First-principles data

We ran GGA-PBEsol on the band of the symmetric C-H stretch of CH2 bonded to C and O (3 modes per cell) at the reacting site after the step O-H* + Hf(OEt)4 → O-Hf(OEt)3* + EtOH on (101)-oriented alpha-cristobalite SiO2 with 4.9 Q3 Si-OH surface sites per nm² (simulation cell of 1.6 nm²) (remark: not checked against measurements; the product may have lower forms; rough, from few k-points) and found that its absolute IR intensity A per cell (E ∥ surface, both directions summed) is 49 km/mol.
We ran rev-vdW-DF2 on the band of the symmetric C-H stretch of CH3 bonded to Ru (one mode per cell) at the reacting site after the step InMe3 → InMe2* + Me* on Ru(0001)-(2×2)-O (hcp hollow, 1/4 ML) (simulation cell of 1.0 nm²) (remark: not checked against measurements; the product may have lower forms) and found that its per-cell infrared absorption intensity for light polarized normal to the surface is 14 km/mol.
When the band of the bend of OH bonded to In and Zr (the lower in wavenumber of 2 such; one mode per cell) at the reacting site before the step O-ZrCl3* + H2O → O-ZrCl2(OH)* + HCl (earlier: ZrCl4 binds at O-H and loses Cl as HCl) on amorphous InGaZnO4 surface model (OH coverage = 6.9 nm⁻²) (simulation cell of 1.2 nm²) is calculated with rev-vdW-DF2 (remark: not checked against measurements; one small patch, and a learned potential made the glass; other bonds also changed, which the equation doesn't show), the per-cell infrared absorption intensity for light polarized normal to the surface is 37 km/mol.
When the band of the bend of OH bonded to Si (4 modes per cell) at the reacting site after the step O-H* + MoO2Cl2 → O-MoO2Cl* + HCl on (111) face of silicon with one OH grafted onto each outermost silicon atom (simulation cell of 1.2 nm²) is calculated with r2SCAN+rVV10 (remark: not checked against measurements; an idealized termination; the product may have lower forms), the per-cell infrared absorption intensity for light polarized normal to the surface is 100 km/mol.
When the band of the Si-N stretch of NH2 bonded to Si (the lower in wavenumber of 2 such; one mode per cell) at the reacting site after the step N-H* + HfCl4 → N-HfCl3* + HCl on amorphous Si3N4 with surface NH2 (4.3 nm⁻²) and NH (4.3 nm⁻²) (simulation cell of 1.2 nm²) is calculated with rev-vdW-DF2 (remark: not checked against measurements; one small patch, and a learned potential made the glass; the product may have lower forms), the per-cell infrared absorption intensity for light polarized normal to the surface is 14 km/mol.
When the band of the antisymmetric deformation of CH3 bonded to Si (2 modes per cell) at the reacting site after the step SiHMe3 → SiMe3* + H* on bare Mo(110) (1.1 nm² cell) is calculated with rev-vdW-DF2 (remark: not checked against measurements; the product may have lower forms), the per-cell infrared absorption intensity for light polarized normal to the surface is 0.5 km/mol.